Within DFT-PBEsol, YNi2GeP (space group I4mm) is found to have a DOS within ~0.4 eV of EF of 0.517 states/eV per atom.
Ti₂InS (space group #160) was studied in r2SCAN+SOC, where its DOS within ~0.4 eV of EF equals 0.722 states/eV per atom.